Computed values

SrLaMgRuO6 (space group Pc, #7), T/K = 300 by r²SCAN → third- to second-order force ratio F_3/F_2 in percent at classical thermal displacements 14, percentage share of four-phonon interactions in the scattering of heat-conducting phonons 7, percentage of lattice thermal conductivity from wave-like tunnelling 12
huntite-type YAl3(BO3)4, T/K = 300 by r²SCAN → third- to second-order force ratio F_3/F_2 in percent at classical thermal displacements 11, percentage share of four-phonon interactions in the scattering of heat-conducting phonons 6, percentage of lattice thermal conductivity from wave-like tunnelling 6
K2CuNbSe4 (space group Fddd), at 300 K by r2SCAN+rVV10 → third- to second-order force ratio F_3/F_2 in percent at classical thermal displacements 21, percentage share of four-phonon interactions in the scattering of heat-conducting phonons 19, percentage of lattice thermal conductivity from wave-like tunnelling 17
Se2S (space group C2, #5), T/K = 300 by r2SCAN+rVV10 → third- to second-order force ratio F_3/F_2 in percent at classical thermal displacements 20, percentage share of four-phonon interactions in the scattering of heat-conducting phonons 13, percentage of lattice thermal conductivity from wave-like tunnelling 3
Fe2Pt2O7 (space group Fd-3m, #227), T/K = 300 by r2SCAN+U → third- to second-order force ratio F_3/F_2 in percent at classical thermal displacements 11, percentage share of four-phonon interactions in the scattering of heat-conducting phonons 10, percentage of lattice thermal conductivity from wave-like tunnelling 10
3R-MoSeS (space group R3m), at 600 K by r2SCAN+rVV10 → third- to second-order force ratio F_3/F_2 in percent at classical thermal displacements 17, percentage share of four-phonon interactions in the scattering of heat-conducting phonons 3, percentage of lattice thermal conductivity from wave-like tunnelling 0.00
Ba4PdTi2O10 (space group Cmce, #64), T/K = 600 by r²SCAN → third- to second-order force ratio F_3/F_2 in percent at classical thermal displacements 22, percentage share of four-phonon interactions in the scattering of heat-conducting phonons 22, percentage of lattice thermal conductivity from wave-like tunnelling 48
MgIn2(BO3)2 (space group P-1), at 300 K by r²SCAN → third- to second-order force ratio F_3/F_2 in percent at classical thermal displacements 14, percentage share of four-phonon interactions in the scattering of heat-conducting phonons 8, percentage of lattice thermal conductivity from wave-like tunnelling 7
Cs2La2CeS6 (space group C2/m), at 300 K by r2SCAN+rVV10 → third- to second-order force ratio F_3/F_2 in percent at classical thermal displacements 20, percentage share of four-phonon interactions in the scattering of heat-conducting phonons 10, percentage of lattice thermal conductivity from wave-like tunnelling 5
CaCoSi2O6 (space group C2/c), at 300 K by r2SCAN+U → third- to second-order force ratio F_3/F_2 in percent at classical thermal displacements 14, percentage share of four-phonon interactions in the scattering of heat-conducting phonons 7, percentage of lattice thermal conductivity from wave-like tunnelling 8
NaI (space group Fm-3m, #225), T/K = 300 by r2SCAN+rVV10 → third- to second-order force ratio F_3/F_2 in percent at classical thermal displacements 30, percentage share of four-phonon interactions in the scattering of heat-conducting phonons 32, percentage of lattice thermal conductivity from wave-like tunnelling 3
CrNbO4 (space group C2/m, #12), T/K = 300 by r2SCAN+U → third- to second-order force ratio F_3/F_2 in percent at classical thermal displacements 13, percentage share of four-phonon interactions in the scattering of heat-conducting phonons 3, percentage of lattice thermal conductivity from wave-like tunnelling 2